Simulation summary

| crystal | symmetry | method | remark | hole conductivity effective mass (directional harmonic mean) [mₑ] |
|---|---|---|---|---|
| ordered Cd0.25Zn0.75O | I-42m | GGA-PBE | doubtful: the gap is so narrow that the bands may be inverted | 0.216 |